Computed values

According to r2SCAN, HfCuGe2 (P4/nmm) has a ρ_calc of 9.96 g/cm³, an E_compound − E_competing phases of -3 meV/atom, an E_coh of 4.92 eV atom⁻¹ and a DOS at the Fermi level of 0.36 per eV per atom.

According to r2SCAN, Ag2VO4 (Cmcm) has a ρ_calc of 5.76 g/cm³, an E_coh of 4.45 eV atom⁻¹ and a DOS at the Fermi level of 0.259 per eV per atom.

At the r²SCAN+rVV10 level, RbY3Te5 (C2/m, monoclinic) shows a ρ_calc of 4.96 g/cm³, an E_compound − E_competing phases of 13 meV/atom and an E_coh of 4.59 eV atom⁻¹.

At the r2SCAN level, NbBe2H9 (P1, triclinic) shows a ρ_calc of 2.03 g/cm³, an E_compound − E_competing phases of 68 meV/atom and an E_coh of 2.97 eV atom⁻¹.

At the r2SCAN level, LiScS2 (P2/m, monoclinic) shows a ρ_calc of 2.70 g/cm³, an E_compound − E_competing phases of 15 meV/atom and an E_coh of 4.89 eV atom⁻¹.

At the r²SCAN+D4 level, As3SeS5I (P-1, triclinic) shows a ρ_calc of 3.31 g/cm³ and an E_compound − E_competing phases of 100 meV/atom.

According to PBE, Sc2Hf5O13 (P1) has a ρ_calc of 8.56 g/cm³, an E_compound − E_competing phases of 41 meV/atom and an E_coh of 7.49 eV atom⁻¹.

According to r2SCAN, MgNb2N4 (P4_12_12, tetragonal) has a ρ_calc of 5.11 g/cm³, an E_compound − E_competing phases of 27 meV/atom and an E_coh of 5.94 eV atom⁻¹.

In the lab, MgSiP2 (I-42d) shows a density of 2.29 g/cm³ (chalcopyrite, from lattice constants). At the r²SCAN+rVV10 level, chalcopyrite MgSiP2 (I-42d, tetragonal) shows a ρ_calc of 2.29 g/cm³, an E_compound − E_competing phases of -78 meV/atom and an E_coh of 3.95 eV atom⁻¹.

According to r²SCAN+U, CoFe2TcO6 (Pna2_1, orthorhombic) has a ρ_calc of 5.54 g/cm³ and an E_compound − E_competing phases of 39 meV/atom.

At the r²SCAN+U level, SrCo2O3 (Cmcm, orthorhombic) shows a ρ_calc of 5.59 g/cm³.

According to PBE, 3R-Ta2CS2 (R-3m, rhombohedral) has a ρ_calc of 8.10 g/cm³, an E_compound − E_competing phases of 36 meV/atom, an E_coh of 6.96 eV atom⁻¹ and a DOS at the Fermi level of 0.13 per eV per atom.